Calculated properties

crystal & theory & remark & max. atomic moment [μB] & magnetisation μ$_{0M}$ [T] & energy of the lowest non-ferromagnetic order relative to the ferromagnetic state [meV per magnetic atom] \\
\hline
elpasolite CrKCs$_{2}$F$_{6}$ & r²SCAN+U & the magnetic order is undecided & 2.42 & 0.19 & 0.0 \\